Computed values

With r2SCAN+rVV10, we obtain for Hg2Cd2ZnSe5 (I-4m2) an enthalpy of formation of -0.54 eV/atom.
Calculations on V3B4 (Immm) with r2SCAN meta-GGA yield an enthalpy of formation of -0.88 eV/atom. In experiments on V3B4 (Immm), the formation enthalpy is -0.72047 eV/atom (298 K).
With r2SCAN+rVV10, we obtain for ScHCl (R-3m) an enthalpy of formation of -1.61 eV/atom.
Calculations on BeSnN2 (Pna21) with r2SCAN meta-GGA yield an enthalpy of formation of -0.46 eV/atom.
With r2SCAN meta-GGA, we obtain for Mn20W3C6 (R-3m) an enthalpy of formation of 0.09 eV/atom.
With r2SCAN meta-GGA, we obtain for AgLaOSe (P4/nmm) an enthalpy of formation of -2.22 eV/atom.
With r2SCAN+U, we obtain for PdNiLa2O6 (R-3) an enthalpy of formation of -2.42 eV/atom.
With r2SCAN+U, we obtain for Ti3O5 (C2/m) an enthalpy of formation of -3.20 eV/atom. Experiment gives it a formation enthalpy of -2450 kJ/mol, or -3.18 eV/atom (298 K).
With r2SCAN meta-GGA, we obtain for In2Ca6O (Fm-3m) an enthalpy of formation of -1.01 eV/atom.
Calculations on ordered Mg0.75Cd0.125Zn0.125O (P4/mmm) with r2SCAN meta-GGA yield an enthalpy of formation of -2.51 eV/atom.
Calculations on Ag3AsSe4 (I-42m) with r2SCAN+rVV10 yield an enthalpy of formation of -0.07 eV/atom.
Calculations on CdSeO4 (Pmn21) with r2SCAN meta-GGA yield an enthalpy of formation of -0.98 eV/atom. Experimentally, CdSeO4 (phase not stated) has a formation enthalpy of -151.3 kcal/mol (298 K).
Calculations on RbFeSe2 (C2/c) with r2SCAN+rVV10 yield an enthalpy of formation of -0.93 eV/atom.
Calculations on MoBaO3 (C2221) with r2SCAN+U yield an enthalpy of formation of -2.57 eV/atom. Measurements on MoBaO3 (Pm-3m) find a formation enthalpy of -1234 kJ/mol.
Calculations on AgBa3SbO6 (R-3c) with r2SCAN meta-GGA yield an enthalpy of formation of -2.28 eV/atom.
With r2SCAN meta-GGA, we obtain for UNCl (P4/nmm) an enthalpy of formation of -2.04 eV/atom.
With r2SCAN meta-GGA, we obtain for Ba2CaSi4B2O14 (I-42m) an enthalpy of formation of -3.13 eV/atom.
Calculations on henmilite (Ca2CuB2O12H12) with r2SCAN meta-GGA yield an enthalpy of formation of -1.65 eV/atom.
With r2SCAN meta-GGA, we obtain for ordered CuIn0.5Al0.5Se1.5S0.5 (P1) an enthalpy of formation of -0.69 eV/atom.
With r2SCAN+rVV10, we obtain for Ag2InGaTe4 (I-42m) an enthalpy of formation of -0.29 eV/atom.
With r2SCAN meta-GGA, we obtain for NiLaP (P63/mmc) an enthalpy of formation of -1.26 eV/atom.
With r2SCAN meta-GGA, we obtain for Ta6Th2O19 (P63/mcm) an enthalpy of formation of -3.32 eV/atom.
Calculations on AgMgInF6 (P42nm) with r2SCAN meta-GGA yield an enthalpy of formation of -2.75 eV/atom.
Calculations on Hg3TeS2 (Cc) with r2SCAN+rVV10 yield an enthalpy of formation of -0.17 eV/atom.